formula & case & theory & Bader charge of Zr (ground state) [e] & change in the Bader charge of Zr (from the perfect crystal) [e] \\
\hline
m-ZrO$_{2}$ & Si dopant on a Zr site neighboring a N dopant on an O site, charge -1, on the O site with 4 Zr at 2.15 to 2.27 Å, atom: Zr with 6 O at 2.09 to 2.24 Å and 1 N at 2.28 Å, 2.3 Å from the defect & r²SCAN & 2.61 & -0.05 \\